Computed values

Crystal & Space group & Method & Electron work function [eV] \\
\hline
orthorhombic Ti6AuGa5 (123) surface & Immm & DFT-r2SCAN & 4.34 \\